formula	case	functional	energy relative to the unstrained cell [meV/atom]	mean in-plane stress, positive in tension [GPa]
CuAu-ordered GaP$_{0.5}$As$_{0.5}$	-1% biaxial strain in the (100) plane	LDA	2.345	-1.824